DFT results

Q: What does MACE-MPA-0 (machine-learned potential) give for HfVO4 (P-421m, tetragonal) (-2% biaxial strain in the (001) plane)?
A: The strain energy is 9.417 meV per atom and the direction-averaged in-plane stress σip (positive for tension) is -6.606 GPa.

Q: What does MACE-MPA-0 (machine-learned potential) give for MgSnAs2 (R3m, rhombohedral) (-1.5% uniaxial strain along [0001])?
A: The strain energy is 0.911 meV per atom and the uniaxial tensile stress (negative in compression) is -0.676 GPa.

Task: estimate the SevenNet-l3i5 (machine-learned potential) result for ordered Ta1.5Nb0.5O5 (Amm2, orthorhombic) (+1.6% biaxial strain in the (001) plane).
Answer: strain energy 4.768 meV per atom and direction-averaged in-plane stress σip (positive for tension) 2.663 GPa

Task: estimate the MACE-MPA-0 (machine-learned potential) result for Zr2Nb2MoC5 (R-3m, rhombohedral) (-1.5% biaxial strain in the (11-20) plane).
Answer: strain energy 9.251 meV per atom and direction-averaged in-plane stress σip (positive for tension) -8.418 GPa

Task: estimate the PET-OMat-S (machine-learned potential) result for RuV3O8 (Cmmm, orthorhombic) (-0.5% uniaxial strain along [001]) (remark: doubtful: it relaxed to a cell whose proportions differ from the given one's by over 8%).
Answer: strain energy 0.160 meV per atom and uniaxial tensile stress (negative in compression) -1.047 GPa

Task: estimate the r2SCAN result for BaSrTi2O6 (I4mm) (-1.2% biaxial strain in the (001) plane).
Answer: strain energy 3.788 meV per atom and direction-averaged in-plane stress σip (positive for tension) -3.960 GPa

Task: estimate the PET-OMAD-S (machine-learned potential) result for Ga2AlPAs2 (Cm, monoclinic) (+2% biaxial strain in the (001) plane).
Answer: strain energy 6.386 meV per atom and direction-averaged in-plane stress σip (positive for tension) 2.338 GPa

Q: What does PET-OMat-S (machine-learned potential) give for FeNi2ZnAl2 (Pm, monoclinic) (-1% uniaxial strain along [001])?
A: The strain energy is 0.570 meV per atom and the uniaxial tensile stress (negative in compression) is -1.518 GPa.